| Crystal | Case | Functional | Remark | Result |
|---|---|---|---|---|
| amorphous multicomponent oxide with In, Ga and Zn cations in a mole ratio of 1:1:4 | Zn atom (bonded to 4 O; 2.62 Å from the defect) at interstitial H (charge -1; as H on metal; nearest metals In at 1.8 Å, Ga at 2.4 Å, Zn at 2.6 Å, Zn at 2.7 Å and Ga at 3.3 Å) | HSE06 on r2SCAN geometries | such values missed their lab check; a learned potential made the glass; usually not the lowest form at this charge | quadrupole coupling C_Q of ⁶⁷Zn 17.4 MHz |
| InGaZnO4 (amorphous, low density, 5.53 g/cm³) | Zn atom (bonded to 4 O; 2.77 Å from the defect) at interstitial H (charge -1; as H on metal; nearest metals Ga at 1.5 Å, Ga at 2.5 Å, Zn at 2.8 Å, Ga at 3.3 Å and Ga at 3.4 Å) | r2SCAN | such values missed their lab check; a learned potential made the glass; usually not the lowest form at this charge; includes a lasting rearrangement of the glass | quadrupole coupling C_Q of ⁶⁷Zn -14.4 MHz; field-gradient asymmetry η 0.29 |
| amorphous oxide of In and Zn in the atomic ratio 1:3 | Zn atom (bonded to 4 O; 3.27 Å from the defect) at interstitial H (charge -1; as H on metal; nearest metals Zn at 1.6 Å, Zn at 1.7 Å, In at 2.7 Å, Zn at 2.7 Å and In at 2.8 Å) | LAK on r2SCAN geometries | such values missed their lab check; a learned potential made the glass; usually not the lowest form at this charge | quadrupole coupling C_Q of ⁶⁷Zn 35.6 MHz |
| amorphous multicomponent oxide with In, Ga and Zn cations in a mole ratio of 2:1:2 | Zn atom (bonded to 4 O at 1.95 to 2.20 Å), defect-free, quenched sample 3 | r2SCAN | such values missed their lab check; a learned potential made the glass | quadrupole coupling C_Q of ⁶⁷Zn 27.6 MHz; field-gradient asymmetry η 0.28 |
| amorphous oxide of In and Zn in the atomic ratio 1:5 | Zn atom (bonded to 4 O; 2.39 Å from the defect) at interstitial H (charge +1; as a hydroxyl; nearest metals Zn at 2.4 Å, In at 2.8 Å, Zn at 2.8 Å, Zn at 2.8 Å and In at 2.9 Å) | r2SCAN | such values missed their lab check; a learned potential made the glass; includes a lasting rearrangement of the glass | quadrupole coupling C_Q of ⁶⁷Zn 18.6 MHz; field-gradient asymmetry η 0.79 |
| amorphous In-Ga-Zn oxide (In:Ga:Zn = 1:1:2) | Zn atom (bonded to 4 O at 1.91 to 2.10 Å), defect-free, quenched sample 1 | LAK on r2SCAN geometries | such values missed their lab check; a learned potential made the glass | quadrupole coupling C_Q of ⁶⁷Zn 24.0 MHz |
| amorphous multicomponent oxide with In, Ga and Zn cations in a mole ratio of 3:1:2 | Zn atom (bonded to 4 O; 2.37 Å from the defect) at an O vacancy holding two H (charge +2; as one H on metal and a hydroxyl; the missing O was bonded to 1 In, 1 Ga and 2 Zn; nearest metals Zn at 1.7 Å, Ga at 2.0 Å, Zn at 2.1 Å, In at 3.0 Å and Ga at 3.4 Å) | HSE06 on r2SCAN geometries | such values missed their lab check; a learned potential made the glass; includes a lasting rearrangement of the glass | quadrupole coupling C_Q of ⁶⁷Zn -23.2 MHz |
| amorphous In-Ga-Zn oxide (In:Ga:Zn = 5:1:6) | Zn atom (bonded to 5 O; 2.54 Å from the defect) at interstitial H (charge -1; as H on metal; nearest metals In at 1.8 Å, Zn at 2.2 Å, Zn at 2.5 Å, Zn at 3.2 Å and In at 3.3 Å) | r2SCAN | such values missed their lab check; a learned potential made the glass; usually not the lowest form at this charge | quadrupole coupling C_Q of ⁶⁷Zn 15.2 MHz; field-gradient asymmetry η 0.11 |
| amorphous multicomponent oxide with In, Ga and Zn cations in a mole ratio of 2:1:1 | Zn atom (bonded to 4 O; 2.85 Å from the defect) at interstitial H (charge +1; as a hydroxyl; nearest metals Zn at 2.2 Å, Ga at 2.4 Å, Zn at 2.4 Å, In at 2.6 Å and In at 2.8 Å) | LAK on r2SCAN geometries | such values missed their lab check; a learned potential made the glass | quadrupole coupling C_Q of ⁶⁷Zn -22.6 MHz |
| amorphous oxide of Ga and Zn in the atomic ratio 1:5 | Zn atom (bonded to 4 O at 1.93 to 2.08 Å), defect-free, quenched sample 2 | r2SCAN with semicore states | such values missed their lab check; a learned potential made the glass | quadrupole coupling C_Q of ⁶⁷Zn 19.1 MHz |
| amorphous multicomponent oxide with In, Ga and Zn cations in a mole ratio of 1:3:6 | Zn atom (bonded to 4 O; 3.05 Å from the defect) at interstitial H (charge +1; as a hydroxyl; nearest metals Zn at 2.4 Å, Zn at 2.5 Å, Zn at 2.7 Å, Ga at 2.9 Å and In at 2.9 Å) | HSE06 on r2SCAN geometries | such values missed their lab check; a learned potential made the glass | quadrupole coupling C_Q of ⁶⁷Zn -15.3 MHz |
| amorphous multicomponent oxide with In, Ga and Zn cations in a mole ratio of 5:1:3 | Zn atom (bonded to 4 O; 3.39 Å from the defect) at an O vacancy (charge 0; the missing O was bonded to 1 Ga and 2 Zn; nearest metals Ga at 1.6 Å, Zn at 1.7 Å, Zn at 1.7 Å, Zn at 3.0 Å and Zn at 3.2 Å) | r2SCAN | such values missed their lab check; a learned potential made the glass | quadrupole coupling C_Q of ⁶⁷Zn 13.4 MHz; field-gradient asymmetry η 0.26 |
| amorphous multicomponent oxide with In, Ga and Zn cations in a mole ratio of 4:2:3 | Zn atom (bonded to 4 O; 2.54 Å from the defect) at interstitial H (charge -1; as a hydroxyl; nearest metals Zn at 2.5 Å, In at 2.7 Å, In at 2.7 Å, In at 2.9 Å and Ga at 3.1 Å) | HSE06 on r2SCAN geometries | such values missed their lab check; a learned potential made the glass; it may ionize in a larger cell; metals trap two of the electrons, and in HSE06 such forms are almost never as stable as charge +1 | quadrupole coupling C_Q of ⁶⁷Zn -21.9 MHz |
| amorphous Ga-Zn oxide (Ga:Zn = 1:1) | Zn atom (neighbours O at 1.88, 1.89 and 1.96 Å; nearest metal Ga at 2.89 Å; 3.06 Å from the defect) at an O vacancy (charge +2; the missing O was bonded to 2 Ga and 2 Zn; nearest metals Ga at 2.5 Å, Zn at 2.6 Å, Zn at 3.0 Å, Ga at 3.1 Å and Zn at 3.1 Å) | LAK on r2SCAN geometries | such values missed their lab check; a learned potential made the glass | quadrupole coupling C_Q of ⁶⁷Zn 49.7 MHz; field-gradient asymmetry η 0.47 |
| amorphous oxide of In and Zn in the atomic ratio 1:2 | Zn atom (neighbours O at 1.89, 1.92 and 1.92 Å; nearest metal Zn at 3.06 Å; 2.65 Å from the defect) at an O vacancy (charge +2; the missing O was bonded to 1 In and 3 Zn; nearest metals In at 2.3 Å, Zn at 2.4 Å, Zn at 2.5 Å, Zn at 2.7 Å and Zn at 3.3 Å) | r2SCAN | such values missed their lab check; a learned potential made the glass | quadrupole coupling C_Q of ⁶⁷Zn 55.3 MHz; field-gradient asymmetry η 0.04 |